Computed values

Task: estimate the r²SCAN result for La3InC [Pm-3m].
Answer: volume 29.0 Å³ per atom